Computed values

ordered W0.25Mo0.75S2 (#25), Se_S center (site 4 of 4), 1 out of 16 by r²SCAN+D3(BJ) -> substitution energy 0.47 eV
CuPt-ordered In0.5Ga0.5As (#160), C_As center (next to 1 Ga and 3 In), 1 out of 14 by DFT (PBE) (remark: doubtful: it includes the strain energy of another functional's geometry) -> substitution energy 2.78 eV
ordered Ga0.5Al0.5P (#115), Cd_Ga center, 1 out of 8 by revPBE+D3(BJ) (remark: doubtful: it includes the strain energy of another functional's geometry) -> substitution energy 1.81 eV
CoNiSn4 (P4/mmm), Fe substituting for Ni, 1 in 4 by DFT (PBE) -> substitution energy 1.07 eV
AuPt (#187), Li_Au center, 1 out of 18 by PET-OMat-S (machine-learned potential) -> substitution energy -1.80 eV
ZnMg2O3 (#71), H_O center (site 1 of 2), 1 out of 15 by SevenNet-0+D3(BJ) (machine-learned potential) -> substitution energy 5.10 eV
Ga2InN3 (#156), Ge_Ga center (site 3 of 4), 1 out of 12 by PET-OMat-S (machine-learned potential) -> substitution energy 0.99 eV
gamma-GaSe, Cl_Se center (site 1 of 2), -1% biaxial strain in the (0001) plane, 1/14 doping by PBE+D3(BJ) -> substitution energy 0.85 eV
MgZnO2 (Pm), Sn substituting for Mg (site 3 of 3), 1 in 6 by revTPSS (remark: doubtful: it includes the strain energy of another functional's geometry) -> substitution energy 3.77 eV
θ-Al2Cu (I4/mcm), Ag substituting for Cu, 1 in 8 by DFT (r2SCAN) -> substitution energy 0.96 eV
SrSnO3 (Imma), N substituting for O (3-fold site), 1 in 24 by DFT (r2SCAN) -> substitution energy 5.21 eV
VHfS4 (#164), Cr_V center, 1 out of 4 by DFT (LDA) (remark: doubtful: it includes the strain energy of another functional's geometry) -> substitution energy 1.07 eV
NbTiCN (#123), W_Nb center, 1 out of 8 by PET-OMAD-S (machine-learned potential) -> substitution energy 1.66 eV
CdLi2SiGe2 (#160), Zn_Li center (site 2 of 2), 1 out of 8 by PET-MAD-S 1.6 (machine-learned potential) -> substitution energy 1.24 eV
SnAlLi5Ag (#160), Mg_Ag center, 1 out of 4 by DFT (PBE) (remark: doubtful: it includes the strain energy of another functional's geometry) -> substitution energy 0.15 eV
GeSiCSn (#160), Ga_Ge center (3-fold site), 1 out of 8 by PET-MAD-S 1.6 (machine-learned potential) -> substitution energy 0.37 eV